AlSb (F-43m), Sb on Al's site at the intrinsic stacking fault on (111), charge 0, relative to its site in the bulk
functional: r²SCAN (VASP)
remark: not checked against measurements
site energy (0.5 Å from the fault's middle towards the cation face, in hexagonal stacking): -0.189 eV
site energy (3.1 Å from the fault's middle towards the anion face, in hexagonal stacking): -0.037 eV
site energy (4.0 Å from the fault's middle towards the cation face, in cubic stacking): -0.116 eV
site energy (11.2 Å from the fault's middle towards the cation face, in cubic stacking): -0.004 eV